DFT results

Q: What does DFT-r2SCAN give for PPdPtSr [Imm2, orthorhombic]?
A: The interband ε2 (0.5 eV) is 13, the interband ε2 (0.75 eV) is 12, the interband ε2 (1 eV) is 12, the interband ε2 (1.25 eV) is 13, the interband ε2 (1.5 eV) is 14 and the interband ε2 (2 eV) is 11.

Q: What does DFT-r2SCAN give for CaAg5Al7 [Imm2]?
A: The interband ε2 (0.5 eV) is 70, the interband ε2 (0.75 eV) is 52, the interband ε2 (1 eV) is 46, the interband ε2 (1.25 eV) is 37, the interband ε2 (1.5 eV) is 36 and the interband ε2 (2 eV) is 32.

Task: estimate the DFT-r2SCAN result for WFe2Ir [I-4m2].
Answer: interband ε2 (3 eV) 28 and interband ε2 (5 eV) 11

Q: What does DFT-r2SCAN give for Al2La3Sn4 [C2/m, monoclinic]?
A: The interband ε2 (3 eV) is 18 and the interband ε2 (5 eV) is 7.6.

Task: estimate the DFT-r2SCAN result for In4Pt [P4/mmm, tetragonal].
Answer: interband ε2 (0.5 eV) 54, interband ε2 (0.75 eV) 31, interband ε2 (1 eV) 27, interband ε2 (1.25 eV) 22, interband ε2 (1.5 eV) 19 and interband ε2 (2 eV) 18

Task: estimate the DFT-r2SCAN result for AuRhSc2 [P4/mmm, tetragonal].
Answer: interband ε2 (3 eV) 6.9 and interband ε2 (5 eV) 8.6

Q: What does DFT-r2SCAN give for MgSnTh [I4/mmm, tetragonal]?
A: The interband ε2 (0.5 eV) is 20, the interband ε2 (0.75 eV) is 25, the interband ε2 (1 eV) is 21, the interband ε2 (1.25 eV) is 22, the interband ε2 (1.5 eV) is 22 and the interband ε2 (2 eV) is 22.

Task: estimate the DFT-r2SCAN result for Mg2RuZn [Imm2].
Answer: interband ε2 (0.5 eV) 26, interband ε2 (0.75 eV) 21, interband ε2 (1 eV) 18, interband ε2 (1.25 eV) 20, interband ε2 (1.5 eV) 17 and interband ε2 (2 eV) 14